Simulation summary

- F/SiO₂(0001) (α-quartz, F coverage 9.7 nm⁻²), etch step (*O)2SiF2 + CF2(g) → (*O)SiF2-CF2-*O (CF2 inserting into the Si-O back bond), 1.44 nm² slab model: HSE06-D3(BJ)//r2SCAN+rVV10 (remark: one edge is a state of the slab's back) calculated energy gap Eg of the thin slab with its surface states prior to the reaction 7.75 eV, highest occupied level of the slab relative to the vacuum level before reaction -10.33 eV, vacuum-referenced lowest unoccupied eigenvalue of the slab prior to the step -2.58 eV, calculated electronic gap of the thin slab model at the TS geometry, counting surface states 7.14 eV, calculated E_gap (thin slab, incl. surface states, products adsorbed) 7.29 eV
- (100) silicon with a 2×1 dimer reconstruction and every dimer atom singly I-terminated, etch step (*Si)2(*SiI)SiI + HI(g) → (*Si)(*SiI)SiI2 + *SiH (HI breaking the Si-Si back bond), 1.18 nm² slab model: HSE06-D3(BJ)//r2SCAN+rVV10 (remark: includes the strain of a crowded layer; its k-points omit Γ, so the gap may be too wide) calculated energy gap Eg of the thin slab with its surface states prior to the reaction 1.84 eV, highest occupied level of the slab relative to the vacuum level before reaction -5.86 eV, vacuum-referenced lowest unoccupied eigenvalue of the slab prior to the step -4.01 eV, calculated electronic gap of the thin slab model at the TS geometry, counting surface states 1.59 eV, calculated E_gap (thin slab, incl. surface states, products adsorbed) 1.84 eV
- amorphous Si₃N₄ surface with 4.3 F/nm² and 4.3 NH/nm², etch step (*N)3SiF + HF(g) + H2O(g) → (*N)2SiF2 + *NH + H2O(g) (HF breaking the Si-N back bond, with H2O as the proton's relay), attack on the 1.77 Å bond of the Si with pre-reaction bonds to F (1.58 Å) and N (1.73, 1.77, 1.80 Å), in a cell of 1.16 nm²: HSE06-D3(BJ)//r2SCAN+rVV10 (remark: one patch of a glass that a learned potential made; one site of one small amorphous model; the surface is metastable, as it has a lower form) calculated energy gap Eg of the thin slab with its surface states prior to the reaction 4.97 eV, highest occupied level of the slab relative to the vacuum level before reaction -6.93 eV, vacuum-referenced lowest unoccupied eigenvalue of the slab prior to the step -1.96 eV, calculated electronic gap of the thin slab model at the TS geometry, counting surface states 5.03 eV